Computed values

Compound	System	Functional	Remark	top harmonic frequency among the H vibrations [cm^-1]	QTAIM charge of H [e]
H_O (one H on an O site) in amorphous SnO2	H bound to a pair of Sn atoms at distances of 1.76 and 2.08 Å, q = +1, no O closer to H than the one at 2.24 Å	r2SCAN	a learned potential made the glass; this method's wavenumbers just missed their lab check	1750	-0.41